Simulation summary

Formula & Space group & Theory & Remark & Result \\
\hline
cobalt platinum sulfide CoPtS$_{4}$ & P2/m & r²SCAN+rVV10 & - & elastic constant (C44) 76.0 GPa; elastic constant (C55) 24.1 GPa; elastic constant (C66) 26.7 GPa; elastic constant (C15) 0.2 GPa; elastic constant (C25) -10.6 GPa; elastic constant (C35) 10.5 GPa \\
tantalum chromium boride Ta$_{2}$Cr$_{3}$B$_{4}$ & P2$_{1}$/c & r2SCAN meta-GGA & - & elastic constant (C46) 2.7 GPa \\
lithium metaplumbate & C2/c & r2SCAN meta-GGA & - & elastic constant (C46) 26.3 GPa \\
strontium gallium silicide Sr$_{2}$Ga$_{2}$Si & C2/m & r2SCAN meta-GGA & - & elastic constant (C44) 47.1 GPa; elastic constant (C55) 36.6 GPa; elastic constant (C66) 31.9 GPa; elastic constant (C15) -3.6 GPa; elastic constant (C25) 5.0 GPa; elastic constant (C35) -23.1 GPa \\
iron aluminum selenide FeAl$_{2}$Se$_{4}$ & I-4 & r2SCAN meta-GGA & - & elastic constant (C11) 52.4 GPa; elastic constant (C12) 36.0 GPa; elastic constant (C13) 34.4 GPa; elastic constant (C33) 59.3 GPa; elastic constant (C44) 34.0 GPa; elastic constant (C66) 26.4 GPa \\
sodium neodymium tungsten oxide Na$_{5}$NdW$_{4}$O$_{16}$ & I4$_{1}$/a & r2SCAN meta-GGA & - & elastic constant (C16) -5.8 GPa \\
La4IrPd & P21/m & r2SCAN meta-GGA & elastically unstable & elastic constant (C46) -7.3 GPa \\
C$_{13}$H$_{16}$N$_{2}$O$_{3}$ & P-1 & r²SCAN+rVV10 & - & elastic constant (C45) -4.7 GPa; elastic constant (C46) -5.2 GPa; elastic constant (C56) 4.4 GPa \\
MgCu2SiTe3S & Cm, monoclinic & r²SCAN+rVV10 & - & elastic constant (C11) 103 GPa; elastic constant (C12) 33.9 GPa; elastic constant (C13) 51.8 GPa; elastic constant (C22) 97.5 GPa; elastic constant (C23) 47.5 GPa; elastic constant (C33) 76.1 GPa \\
La$_{2}$Co$_{2}$Si$_{2}$C & C2/m & r2SCAN meta-GGA & - & elastic constant (C11) 206 GPa; elastic constant (C12) 27.0 GPa; elastic constant (C13) 43.4 GPa; elastic constant (C22) 200 GPa; elastic constant (C23) 78.8 GPa; elastic constant (C33) 155 GPa \\
strontium tin selenide Sr$_{2}$SnSe$_{3}$ & Immm & r²SCAN+rVV10 & - & elastic constant (C44) 17.4 GPa; elastic constant (C55) 51.7 GPa; elastic constant (C66) 17.8 GPa \\
Ba$_{2}$NiIrGa$_{6}$ intermetallic & R-3m & r2SCAN meta-GGA & - & elastic constant (C11) 130 GPa; elastic constant (C12) 57.5 GPa; elastic constant (C13) 52.4 GPa; elastic constant (C33) 119 GPa; elastic constant (C44) 51.5 GPa; elastic constant (C14) -21.9 GPa \\